Calculated properties

According to LAK on r2SCAN geometries, a Ga atom (neighbours O at 1.80, 1.84, 1.87 and 1.90 Å; nearest metal In at 3.04 Å; 4.0 Å from the defect) at an O vacancy with one H 2.3 Å away (charge 0; as H on metal; the missing O was bonded to 2 In and 1 Ga; the metals nearest to the vacant site are Ga at 1.6 Å, In at 1.9 Å, In at 3.3 Å, In at 3.4 Å and Ga at 3.6 Å) in amorphous indium gallium zinc oxide with an atomic ratio of In:Ga:Zn = 2:3:1 (remark: not checked against measurements; a learned potential made the glass; the isotropic part lacks core polarization; this form is never the stable one in HSE06) has an isotropic ⁶⁹Ga hyperfine coupling of 43.9 MHz, a principal ⁶⁹Ga hyperfine value (smallest in size) of 41.8 MHz, a principal ⁶⁹Ga hyperfine value (middle in size) of 42.0 MHz and a principal ⁶⁹Ga hyperfine value (largest in size) of 47.8 MHz.
According to r2SCAN+rVV10//rev-vdW-DF2, the reaction Al(C2H5)Cl* → AlCl* + C2H5* on Al/Cu-terminated η2-CuAl(001) (axes b < c < a) (remark: the same calculation in rev-vdW-DF2 missed its lab check) has an activation barrier from the adsorbed reactant of 0.76 eV.
According to a mean-field microkinetic model on r2SCAN+rVV10//rev-vdW-DF2 (worse than guessing on published processes), thermal Ni ALD on Ni(111) with Ni(iPr-dad)2 as the precursor and O3 as the co-reactant (doses: 10 Pa for 2 s then 100 Pa for 10 s, with 5 s purges, iPr-dad: 1,4-diisopropyl-1,4-diazabutadiene) (remark: this model missed its lab check; the growth of metal is probably false, as such processes give oxides; the model has no sink for the precursor's carbon, so any that stays limits growth; saturation is unsure, as dense layers rebuild the surface; no growth of Ni, with solid NiO favoured; that may be false, as this functional puts deposition too far uphill) has a net Ni growth per cycle (100 °C) of 0.00 atoms/nm² and a net Ni growth per cycle (200 °C) of 0.00 atoms/nm².
At the DD-PBE0 on HSE06 geometries level, an interstitial Mo atom in gallium nitride GaN (charge +3, spin 3/2, about Cs symmetry, nucleus: Ga with 4 N at 1.94 to 1.96 Å, 3.89 Å from the atom with the most spin) (remark: the isotropic part lacks core polarization) shows an isotropic ⁶⁹Ga hyperfine coupling a of 14.2 MHz and an axial ⁶⁹Ga hyperfine coupling b (A∥ = a + 2b) of 1.55 MHz.
At the RPBE level, Cu diffusion along the Σ5 (310)[001] symmetric tilt grain boundary in fcc Rh (remark: the same calculation in r2SCAN missed its lab check; may depend on the cell's width) shows an activation energy including any defect formation (along [001]) of 1.87 eV, an activation energy including any defect formation (along [1-30]) of 1.28 eV, an activation energy in the easiest direction minus the bulk's of -1.93 eV and an activation energy in the easiest direction minus the bulk's, plus the segregation energy of -2.08 eV.
At the LAK with a full core hole on r2SCAN geometries level, an O atom (of a hydroxyl; neighbours Zn at 2.12 Å (which has 4 O), Zn at 2.13 Å (4 O), In at 2.21 Å (6 O); H at 0.996 Å; 1.0 Å from the defect) at interstitial H (charge +1; as a hydroxyl; nearest metals Zn at 2.5 Å, In at 2.6 Å, Zn at 2.6 Å, In at 2.8 Å and In at 3.0 Å) in amorphous InGaZnO4 of low density (4.75 g/cm³) (1 eV broadening, energy scale calibrated to ZnO's measured peak) (remark: such values missed their lab check; a learned potential made the glass) shows an onset of the O K-edge absorption (where the cross-section reaches 0.25 Mb) of 533.23 eV, a centroid of the O K-edge absorption (over 528 to 548 eV) of 539.21 eV, a peak energy of the O K-edge absorption (1st of 2 peaks) of 537.7 eV and a peak energy of the O K-edge absorption (2nd of 2 peaks) of 540.6 eV.
At the PBEsol on r2SCAN geometries level, the recoil ejection of GeCl3 from the surface of chlorine-modified germanium (100) (starting surface: clean, p(2×2) asymmetric dimers, amount added: 9.4 atoms/nm²) (kick along the outward normal to the group GeCl3 as a whole, which has 1 Ge-Ge bond to the surface and whose Ge lies 1.39 Å below the highest atom, 1.28 nm² cell at 0 K) (remark: the same calculation in r2SCAN missed its lab check on differences between elements' cohesive energies) shows a frozen-atom removal energy (to take neutral GeCl3 far away with every atom frozen) of 2.14 eV.
At the transition-state theory on ωB97M-V//r2SCAN+rVV10 with a CCSD(T) cluster correction level, the etch step (*N)2(*NH)Si(NH2) + HF(g) + HF(g) → (*N)(*NH)SiF(NH2) + *NH + HF(g) (HF breaking the Si-N back bond (to *N), with a second HF as the proton's relay) on β-Si3N4(0001) with a NH2 coverage of 6.0 nm⁻² and a NH coverage of 6.0 nm⁻² (1.50 nm² cell) (remark: r2SCAN+rVV10 missed its lab check on barriers; a higher saddle may lie on the way; the products lie above the transition state; the saddle covers only a later part of the step; this method's largest rise lies between other states) shows a log10 of the rate constant of crossing the barrier in s⁻¹ (from the adsorbed state, 25 °C) of -17.5, a log10 of the rate constant of crossing the barrier in s⁻¹ (from the adsorbed state, 250 °C) of -4.6 and a log10 of the rate constant of crossing the barrier in s⁻¹ (from the adsorbed state, 600 °C) of 2.3.
According to harmonic transition-state theory on RPBE//rev-vdW-DF2, the reaction Ru(PhEt)(chd)* → Ru(cyclo[CH2CHCHCHCHCH])(PhEt)* + H* on Ru(10-15) precovered with 5.9 O per nm² (1.69 nm² cell, PhEt: ethylbenzene, chd: 1,3-cyclohexadiene) (remark: a bond is so stretched that an adsorbate may be little more than its pieces; the layer rearranges into a higher form than its reference, and a lower one may exist; the search may have missed a lower arrangement of the layer; may be too fast, as any rise to the separated fragments isn't counted; the reactant is unbound in this method, so this means little) has a log10 of the forward rate constant in s⁻¹ (200 °C) of 13.0, a log10 of the forward rate constant in s⁻¹ (300 °C) of 13.1 and a log10 of the forward rate constant in s⁻¹ (400 °C) of 13.1.
According to r²SCAN, Zn-doped BAs (F-43m, 5.7×10²⁰ cm⁻³, 1.56% of B sites substituted) (periodic array of neutral dopants, at the undoped r2SCAN lattice, no spin-orbit coupling) (remark: not checked against measurements) has a Fermi level below the valence band edge of 0.231 eV and a Fermi level below the conduction band edge of 1.467 eV.
According to PBEsol, polar orthorhombic (Pca21) HfO2 with La on 3.12% of the cation sites and P on 3.12% of the cation sites (stress-free, one quasi-random Hf30LaPO64 cell) (remark: not checked against measurements) has a mean optical permittivity of 5.06.
At the DD-PBE0 on HSE06 geometries level, a substitutional Hf impurity at the Al site next to a substitutional Zr impurity at the Al site in aluminum nitride AlN (charge 0, spin 1, about Cs symmetry, nucleus: Al with 4 N at 1.85 to 1.89 Å, 3.23 Å from the atom with the most spin, mean of 2 alike) (remark: the ground state is unsure; the isotropic part lacks core polarization) shows an isotropic ²⁷Al hyperfine coupling a of 11.6 MHz and an axial ²⁷Al hyperfine coupling b (A∥ = a + 2b) of 0.80 MHz.
According to DD-PBE0 on HSE06 geometries, Mn on Ga's site in β-Ga2O3 (space group C2/m) (charge -1, spin 5/2, on the Ga site with 6 O at a mean 2.00 Å, about Cs symmetry, nucleus: Ga with 4 O at 1.80 to 1.87 Å, 3.27 Å from the atom with the most spin, mean of 2 alike) (remark: the isotropic part lacks core polarization) has an isotropic ⁶⁹Ga hyperfine coupling a of 5.56 MHz and an axial ⁶⁹Ga hyperfine coupling b (A∥ = a + 2b) of 0.47 MHz.
At the ωB97X-D3(BJ) level, the gas-phase reaction Ru(NH2)F4 + NH3 → Ru(NH2)2F3 + HF shows a Ru-N distance (new bond in the first product) of 1.80 Å, a Ru-N Mayer bond order (new bond in the first product) of 1.31, a Hirshfeld charge on the Ru in the first product of 0.81 e, a H-F distance (new bond in the second product) of 0.93 Å and a H-F Mayer bond order (new bond in the second product) of 0.97.
According to ωB97M-V//ωB97X-D3(BJ), the gas-phase dissociative electron attachment e⁻ + AlCl2(hmds) → AlCl(hmds) + Cl⁻ (hmds: bis(trimethylsilyl)amido) (remark: not checked against measurements) has a thermochemical threshold energy at 0 K of 1.66 eV.
According to r2SCAN molecular dynamics, the recoil ejection of SiH from the surface of 4H-SiC(0001), with one H on each top Si atom (kick 25° from the outward normal at a random open azimuth to the group SiH as a whole, which has 3 Si-C bonds to the surface and whose Si lies 1.49 Å below the highest atom, 0.98 nm² cell at 0 K, one trajectory after a recoil of 14.91 eV) has a magnetic moment within the SiH's atomic spheres (at 6.51 fs) of 0.00 μB, a magnetic moment within the SiH's atomic spheres (at 12.6 fs) of 0.00 μB, a magnetic moment within the SiH's atomic spheres (at 21.88 fs) of 0.01 μB, a magnetic moment within the SiH's atomic spheres (at 32.69 fs) of 0.00 μB, a magnetic moment within the SiH's atomic spheres (at 47.35 fs) of 0.00 μB and a magnetic moment within the SiH's atomic spheres (at 64.85 fs) of 0.20 μB.
According to PBEsol, the band of the C-C stretch of CH3 bonded to C (mixed with the rock of CH3 bonded to C; the higher in wavenumber of 2 such; 2 modes per cell) at the reacting site after the step O-SiMe3* + [AlMe2(OiPr)]2 → O-Al2Me3(OiPr)2* + SiMe4 (earlier: SiMe3(NMe2) binds at O-H and loses NMe2 as HNMe2) on α-cristobalite SiO2(101) with 4.9 single silanols per nm² (1.6 nm² cell) (remark: not checked against measurements; the product may have lower forms; rough, from few k-points) has an infrared intensity (per cell, summed over both in-plane directions) of 22 km/mol.
At the HSE06 on r2SCAN geometries level, an O atom (bonded to 3 Ga; 3.91 Å from the defect) at interstitial H (charge +1; as a hydroxyl; nearest metals Zn at 2.4 Å, Ga at 2.5 Å, Ga at 2.5 Å, In at 2.7 Å and In at 2.8 Å) in amorphous In-Ga-Zn oxide (In:Ga:Zn = 1:4:1) (remark: such values missed their lab check; a learned potential made the glass; the sign means little, as η is near 1) shows a quadrupole coupling C_Q of ¹⁷O of 3.13 MHz.
According to PBEsol ΔSCF on r2SCAN+rVV10 geometries, an O atom (in C4H13N2OTi; bonded to H and Ti; donating an H bond to O) of the adsorbed product of the step O-Ti(NMe2)3* + OH → O-Ti(NMe2)2(OH)* + NMe2 (earlier: Ti(NMe2)4 binds at O-H and loses NMe2 as HNMe2) on hydroxylated anatase TiO2(001), with 4.7 terminal OH per nm² (coverage 0.78 per nm²) (remark: not checked against measurements; the real surface's full reconstruction is left out; the product may have lower forms) has a core-level O 1s binding-energy shift (relative to O bonded to 2 H in gaseous H2O) of -3.70 eV.
At the vdW-DF2 level, SiHCl3 on the bare copper (100) surface (coverage 0.99 per nm², reacted: split into SiHCl2 (on Cu) and Cl (on Cu), 1 Si-Cl bond opened) (remark: the same calculation in r2SCAN+rVV10 missed its lab check; other products may be lower) shows a reactive adsorption energy from the gas (negative if exothermic) of -0.59 eV.
At the PBE0-D3(BJ)/SMD//B3LYP-D4 level, the aqueous reaction of HF2⁻ and NH4⁺ with Si(NHSiH3)F2-NHSiH3 (a model cluster for Si3N4) that breaks the Si–N bond (3 further explicit waters, etchant at 1 mol/L, its parts already together, an alternative to the lowest path found, associative path) (remark: this method missed its lab check; ωB97M-V's Si-N barriers are far below those from measured etch rates) shows a Gibbs energy barrier at 25 °C (largest rise from the reactants or any minimum reached first) of 36.8 kJ/mol.
At the HSE06 level, Fe on Si's site in zinc-blende SiGe (space group F-43m) (an ordered alloy, charge -1, spin 5/2, about Td symmetry, nucleus: Ge with 3 Si at 2.39 Å and 1 Fe at 2.43 Å, 2.43 Å from the atom with the most spin, mean of 4 alike) (remark: the ground state is unsure; the isotropic part lacks core polarization) shows an isotropic ⁷³Ge hyperfine coupling a of -6.04 MHz and an axial ⁷³Ge hyperfine coupling b (A∥ = a + 2b) of -0.87 MHz.
At the r2SCAN on r2SCAN+rVV10 geometries level, a C atom (bonded to O and 2 C; one of 2 alike) of intact adsorbed hexafluoroacetylacetone (enol) on fluorinated wurtzite ZnO(10-10) with 11.9 F per nm² (coverage 0.75 per nm²) (remark: the surface is metastable, as it has a lower form; at best metastable, as a reacted form is lower; a bond of the surface opens) shows a Bader charge of C (ground state) of 0.81 e and a range of the initial-state C 1s shifts over the like atoms (highest less lowest) of 0.14 eV.
According to LAK on r2SCAN geometries, InAlP2, P-4m2 phase, with 3.12% of P replaced by Te (6.8 × 10^20 cm^-3) (ordered alloy, periodic array of neutral dopants, at the undoped r2SCAN lattice, no spin-orbit coupling) (remark: the same calculation in HSE06 missed its lab check; the sampled k-points may miss some valleys) has an optical effective mass (undoped host with as many electrons in jellium) of 0.463 m_e and a unscreened plasma energy (undoped host with as many electrons in jellium) of 1.42 eV.
According to rev-vdW-DF2//r2SCAN+rVV10, the reaction Ca* + 2 F* + 2 HCOOH(g) → Ca vacancy + Ca(HCOO)2(g) + 2 HF(g) at a top Ca atom (originally bonded to 7 F) on CaF2 surface with (111) orientation (1.52 nm² cell) (remark: r2SCAN+rVV10 missed its lab check on which materials etch) has an overall reaction energy per atom removed of 5.22 eV.
At the rev-vdW-DF2 level, CH3CHI adsorbed at Ir(111) with 2.5 nm⁻² of pre-adsorbed Me-amd (1.61 nm² cell, Me-amd: N,N'-dimethylacetamidinate) shows a shortest bond from adsorbate C to surface Ir of 2.03 Å, a shortest bond from adsorbate I to surface Ir of 2.71 Å, a C-H bond length within the adsorbate of 1.10 Å, a C-C bond length within the adsorbate of 1.51 Å and a C-I bond length within the adsorbate of 2.32 Å.
According to PBEsol, zinc- and hafnium-codoped wurtzite AlN, with 8.33% and 8.33% of cation sites occupied, respectively ((0001) film at -2% biaxial strain, one quasi-random Al40Zn4Hf4N48 cell, uniform polarization reversal through the layered hexagonal structure) (remark: the same calculation in r2SCAN+rVV10 missed its lab check; real films switch at far lower fields) has an intrinsic coercive field from the path's steepest slope (forward) of 38.0 MV/cm and an intrinsic coercive field from the path's steepest slope (backward) of 37.7 MV/cm.
At the RPBE on rescaled r2SCAN geometries level, a freestanding 0.23 nm thick membrane with (100) surface orientation, made of hafnium nitride HfN (space group Fm-3m, no. 225) (1 atomic layer) (remark: functionals differ widely on its moments) shows a density of states at the Fermi level of 0.767 states/(eV atom).
According to PBEsol + non-self-consistent spin-orbit coupling on rescaled r2SCAN geometries, a freestanding 1.99 nm thick membrane with (001) surface orientation, made of Al-Hf compound Al3Hf (space group I4/mmm, no. 139) (D022 structure, 9 atomic layers, both faces Al-terminated, 300 K, current along [010]) (remark: not checked against measurements) has a ballistic conductance per width of 10.3 G₀/nm, a ballistic conductance per cross-sectional area of 0.402 ×10¹⁵ S/m², a ratio to the bulk's ballistic conductance per area of 0.783 and a ratio to the bulk's conductivity (at the same constant relaxation time) of 0.590.
At the PBEsol on HSE06 geometries level, a substitutional Re impurity at the Al site in alpha-Al2O3 (charge +2, spin 1, about C1 symmetry, nucleus: Al with 6 O at 1.84 to 1.96 Å, 3.33 Å from the atom with the most spin, the higher in axial coupling's size of 2 such) shows a quadrupole coupling eQVzz/h of ²⁷Al of -1.78 MHz and a net spin on the atom (in its Voronoi cell) of 0.008 electrons.
At the LAK on r2SCAN geometries level, a Ga atom (bonded to 4 O at 1.80 to 1.87 Å) in amorphous In-Ga-Zn oxide (In:Ga:Zn = 1:3:6) (defect-free, quenched sample 6) (remark: such values missed their lab check; a learned potential made the glass) shows a quadrupole coupling C_Q of ⁷¹Ga of 18.7 MHz.
At the r2SCAN on HSE06 geometries level, Au at a substitutional site next to an interstitial vanadium atom in Si (charge 0, spin 1, about C3v symmetry, nucleus: Si with 4 Si at 2.32 to 2.42 Å and 1 V at 2.51 Å, 2.51 Å from the atom with the most spin, mean of 3 alike) shows a net spin on the atom (in its Voronoi cell) of 0.036 electrons.